Calculated properties

crystal & case & method & remark & result \\
\hline
amorphous Ta2O5 with 4.7 OH per nm² & reaction O-[C5H13O2Si]* + MoCl5 → O-MoCl4* + [C5H13O2Si]Cl at a full inhibitor layer of trimethoxy(propyl)silane (bound by Si(nPr)(OMe)3 + H* → SiC5H13O2* + CH4O; 1.6 per nm²), less one molecule per cell,, 1.27 nm² cell & HSE06-D3(BJ)//r2SCAN+rVV10 & not checked against measurements; a higher saddle may lie on the way; from a constrained structure, not a true saddle; one patch of a glass that a learned potential made; the slab has a lower form & apparent barrier (transition state vs. separated reactants) 1.58 eV; E$_{a}$ from the adsorbed state 3.12 eV \\
W(110), with half a layer of O in threefold hollows (2×1) & reaction MoOCl4 → MoOCl3* + Cl*, 1.13 nm² cell & rev-vdW-DF2//r2SCAN+rVV10 & r2SCAN+rVV10 missed its lab check on barriers; a structure isn't fully relaxed & apparent barrier (transition state vs. separated reactants) -2.43 eV \\
clean TiN(100) surface & reaction RuCpEt(CO)2 → Ru(C5H5)Et(CO)* + CO* (RuCpEt(CO)2 = dicarbonyl(cyclopentadienyl)(ethyl)ruthenium) at a full inhibitor layer of butanethiol (bound by BuSH → C4H9S* + ½ H2; 5.6 per nm²), less one molecule per cell,, 1.78 nm² of surface per supercell & rev-vdW-DF2//r2SCAN+rVV10 & not checked against measurements; a higher saddle may lie on the way; a spectator ligand has slipped on or left its metal; an unconfirmed saddle; the inhibitors move aside, over an unknown barrier; the reference layer relaxed to a lower form & apparent barrier (transition state vs. separated reactants) 2.76 eV; TS energy on the inhibited surface relative to that on the uninhibited surface, each at its best site 2.95 eV \\
bare copper(100) & reaction Ru(EtCp)2 → C14H17Ru* + H* (by C-H scission; Ru(EtCp)2 = bis(ethylcyclopentadienyl)ruthenium) at a full inhibitor layer of (dimethylamino)trimethylsilane (bound by SiMe3(NMe2) → SiC5H14N* + ½ H2; 2.0 per nm²), less one molecule per cell,, 1.01 nm² of surface per supercell & r2SCAN+rVV10 & not checked against measurements & apparent barrier (transition state vs. separated reactants) 0.01 eV; TS energy on the inhibited surface relative to that on the uninhibited surface, each at its best site 0.14 eV; adsorbed-product state energy with respect to the isolated reactants -0.83 eV \\